Crystal; Space group; Theory; Result
HfFeIrGa; F-43m; HSE06; E_form -0.5 eV per atom
Ba2TlNbO6; I4/m; HSE06; theoretical bandgap energy 3.6 eV